First-principles data

amorphous InGaZnO₄ (a-InGaZnO₄), O atom (bonded to 1 In, 1 Ga and 1 Zn; 3.27 Å from the defect) at an O vacancy (charge +2; the missing O was bonded to 2 In and 1 Ga; nearest metals In at 2.3 Å, Ga at 2.9 Å, In at 3.0 Å, Ga at 3.7 Å and Ga at 3.8 Å)
functional: HSE06 on r2SCAN geometries
remark: such values missed their lab check; a learned potential made the glass
C_Q(¹⁷O): 5.01 MHz